Simulation summary

When wurtzite-type GaN with lutetium substituted on 41.7% of the cation sites (stress-free, one quasi-random Ga28Lu20N48 cell, uniform polarization reversal through the layered hexagonal structure) is calculated with DFT-LDA (remark: the same calculation in r2SCAN+rVV10 missed its lab check; real films switch at far lower fields), the forward-switching intrinsic E$_{c}$, from the steepest gradient of the energy–polarization path is 16.4 MV/cm and the E$_{c}$,int from the path's maximum slope, backward direction is 17.7 MV/cm. When O on N's site in a stack of monoclinic HfO2(010) between TiN(001) electrodes with 7.5 more O per nm² (4.4 Å inside the electrode from interface 1, at a site bonded to 6 Ti, 9.4×10¹³ per cm²) is calculated with LAK (remark: one site in one model; not checked against measurements), the E$_{form}$ (E$_{F}$ = electrode Fermi level, μ referenced to molecular O$_{2}$ and N$_{2}$) is -2.15 eV. We ran r²SCAN-D4//PBE0-D3(BJ) on the gas-phase reaction GeH3(OMe) → GeH2 + MeOH (remark: not checked against measurements) and found that its ΔH_298K for the reaction is 186.8 kJ/mol. We ran r²SCAN with half a core hole on the mean spectrum of 32 random O atoms in amorphous multicomponent oxide with In, Ga and Zn cations in a mole ratio of 2:1:1 (defect-free, 1 eV broadening, energy scale calibrated to ZnO's measured peak) (remark: such values missed their lab check; a learned potential made the glass) and found that its oxygen K-edge XAS onset (0.25 Mb cross-section threshold) is 531.54 eV, its O K-edge absorption centroid position in the 528–548 eV window is 538.63 eV, its O K-edge XANES peak energy (peak 1 of 2) is 533.6 eV and its photon energy of O K-edge absorption peak 2 of 2 is 538.0 eV. When solid Cu2(C6H10)2(C2O4) (C6H10 has SMILES CCC#CCC, C2O4 has SMILES O=C([O-])C(=O)[O-]) (molecular crystal, space group P21/c, 2 formula units per primitive cell) is calculated with rev-vdW-DF2 (remark: this method missed its lab check on differences between like compounds), the ZPE correction to the sublimation energy is -4.7 kJ/mol. We ran HSE06 (partly with r²SCAN force constants) + T-matrix and Boltzmann transport on an Ag$_\text{Ga}$ center in AsGa (charge -2, no free-carrier scattering) (remark: the same calculation in r2SCAN missed its lab check on dopants that give free carriers; the defect's scattering is probably a little low) and found that its defect concentration n$_{d}$ that lowers κ$_{L}$ by 10% at 300 K is 5.9e+18 cm^-3 and its defect concentration n$_{d}$ that lowers κ$_{L}$ by 50% at 300 K is 1.5e+20 cm^-3. We ran transition-state theory on rev-vdW-DF2//r²SCAN+rVV10 on the etch step (*O)3HfF + HF(g) → (*O)2HfF2···*OH (HF adding across the Hf-O back bond; Hf in place of the reacting Si atom) on OH-terminated SiO$_{2}$(101) (α-cristobalite, single silanols, 4.9 OH nm⁻²) (1.63 nm² cell) (remark: r2SCAN+rVV10 missed its lab check on barriers; a lower path may exist) and found that its decadic logarithm of the barrier-crossing frequency per vacant site in s⁻¹ from the gas at 1 Torr and 600 °C is 4.9, its common logarithm of the rate coefficient in s⁻¹ for crossing the barrier from the adsorbed state at 25 °C is 6.3, its common logarithm of the rate coefficient in s⁻¹ for crossing the barrier from the adsorbed state at 250 °C is 9.2 and its common logarithm of the rate coefficient in s⁻¹ for crossing the barrier from the adsorbed state at 600 °C is 10.8. When the elementary step BCl$_{2}$* + * → BCl* + Cl* on Mo(110) is calculated with r²SCAN+rVV10//rev-vdW-DF2 (remark: the same calculation in rev-vdW-DF2 missed its lab check), the E$_{a}$ from the adsorbed reactant is 0.06 eV.